Computed values

monoclinic AsSe2 [P2_1] was studied in phonons at Γ and the response to a field (r2SCAN+rVV10), where its zero-frequency dielectric constant ε(0) given to AMSET equals 14.2 and its effective polar optical phonon energy equals 16 meV.

orthorhombic ordered CdTe0.25S0.75 [Pmn2_1] was studied in phonons at Γ and the response to a field (r2SCAN+rVV10), where its zero-frequency dielectric constant ε(0) given to AMSET equals 9.4 and its effective polar optical phonon energy equals 31 meV.